{"formula": "isolated slab with 5 metal-atom layers built from bulk P42/nmc Hf0.5Zr0.5O2 in the (112) orientation", "case": "orientation given in the axes of a 3.6 × 3.6 × 5.2 Å cell, Hf planes alternating with Zr planes, both faces clean", "xc": "HSE06 on r2SCAN+rVV10 geometries", "remark": "not checked against measurements; the film left that phase as it relaxed, and what it became depends on the search; the k-mesh can miss a band edge", "ionisation energy (mean of both faces) [eV]": 7.07, "electron affinity (mean of both faces) [eV]": 2.26, "calculated band gap (counting any surface states) [eV]": 4.8}
{"formula": "free-standing HfO2 slab (parent phase: polar orthorhombic Pca21, orientation: (100), cation layers: 6)", "case": "polar axis [001], NH3-covered surfaces (2 NH3/25 Å² each)", "xc": "HSE06 on r2SCAN+rVV10 geometries", "remark": "not checked against measurements; it may have no barrier to the lower form; sensitive to the arrangement of H; only metastable; the k-mesh can miss a band edge", "ionisation energy (mean of both faces) [eV]": 4.85, "electron affinity (mean of both faces) [eV]": 0.68, "calculated band gap (counting any surface states) [eV]": 4.2}
{"formula": "a free-standing (101) film of 5 cation layers cut from tetragonal (P42/nmc) ZrO2", "case": "indexed on a 3.6 × 3.6 × 5.2 Å cell, at -1.5% biaxial strain, bare", "xc": "one-shot HSE06 on r2SCAN+rVV10 orbitals and geometries", "remark": "this method missed its lab check; the k-mesh can miss a band edge", "ionisation energy (from the bulk band edge, mean of both faces) [eV]": 8.38}
{"formula": "(10-10) slab in vacuum with 6 cation layers cleaved from bulk wurtzite ZnO (space group P6_3mc)", "case": "2×1 supercell, 1 H2O adsorbed on each surface per 34 Å² cell", "xc": "r2SCAN+rVV10", "remark": "the same calculation in HSE06 missed its lab check; sensitive to the arrangement of H; the k-mesh can miss a band edge", "ionisation energy (from the bulk band edge, mean of both faces) [eV]": 5.91}
{"formula": "suspended 6-cation-layer-thick TiO2 membrane cut parallel to the (001) plane of anatase (I41/amd)", "case": "oxygen added in peroxide form, 2 O per side in a 57 Å² (2×2) cell", "xc": "r2SCAN+rVV10", "remark": "the same calculation in HSE06 missed its lab check; the k-mesh can miss a band edge", "ionisation energy (from the bulk band edge, mean of both faces) [eV]": 7.85}
{"formula": "a free-standing (11-20) film of 11 cation layers cut from wurtzite (P63mc) GaN", "case": "bare", "xc": "one-shot HSE06 on r2SCAN+rVV10 orbitals and geometries", "remark": "not checked against measurements; the k-mesh can miss a band edge", "ionisation energy (mean of both faces) [eV]": 6.66, "electron affinity (mean of both faces) [eV]": 3.60, "calculated band gap (counting any surface states) [eV]": 3.1}